Calculated properties

Al1 Au1 (P2_1/m, monoclinic)
functional: r2SCAN meta-GGA
mean Au Bader volume: 26.9 Å^3
mean Al Bader volume: 7.3 Å^3

In1 Mn1 Te3 Ti1 (P2_1/m, monoclinic)
functional: r²SCAN+rVV10
mean Mn Bader volume: 14.3 Å^3
mean In Bader volume: 27.1 Å^3
mean Ti Bader volume: 12.3 Å^3
mean Te Bader volume: 36.5 Å^3